Calculated properties

r²SCAN+SOC run on Li2Ga (Cmcm), r2SCAN structure, axes c < a < b finished: ballistic conductance per area (across the (001) plane) = 0.558 ×10¹⁵ S/m², ballistic conductance per area (across the (100) plane) = 0.456 ×10¹⁵ S/m², ballistic conductance per area (across the (010) plane) = 0.349 ×10¹⁵ S/m², ballistic conductance per area (across the (110) plane) = 0.449 ×10¹⁵ S/m², ballistic conductance per area (across the (101) plane) = 0.499 ×10¹⁵ S/m², ballistic conductance per area (across the (011) plane) = 0.563 ×10¹⁵ S/m²
HSE06 hybrid DFT run on dimolybdenum nitride (I4_1/amd, tetragonal) (remark: not checked against measurements; the lattice has imaginary phonons at 295 K in one or more functionals) finished: ballistic conductance per area (across the (001) plane) = 0.830 ×10¹⁵ S/m², ballistic conductance per area (across the (100) plane) = 0.891 ×10¹⁵ S/m², ballistic conductance per area (across the (110) plane) = 0.888 ×10¹⁵ S/m², ballistic conductance per area (across the (101) plane) = 0.892 ×10¹⁵ S/m², ballistic conductance per area (across the (111) plane) = 0.894 ×10¹⁵ S/m², ballistic conductance per area (mean over all planes) = 0.886 ×10¹⁵ S/m²